DFT results

Compound, System, Theory, Remark, Mean Ca–X distance (X = bonded atom) [Å], ECN of Ca, Mean Ti–X distance (X = bonded atom) [Å], ECN of Ti
defect-pyrochlore CaTiO3, "stress-free, space group I-42d", r²SCAN+rVV10, not checked against measurements; the defect-pyrochlore cell's phonons weren't tested, 2.424, 6, 1.955, 6